Stillinger-Weber (force field) predicts that HgZnSTe in R3m (remark: without LO-TO splitting) has a highest optical phonon frequency at Γ of 399 cm-1.

PET-MAD-S 1.6 (machine-learned potential) gives LaAgI$_{4}$ in Pmc2$_{1}$ (remark: without LO-TO splitting) a highest optical phonon frequency at Γ of 137 cm-1.